DFT results

ScZr4S8 (R-3m); DFT (r2SCAN); atomic volume 21 Å^3/atom
SrCaAl4O8 (No. 44); DFT (r2SCAN); ΔHf -3.3 eV per atom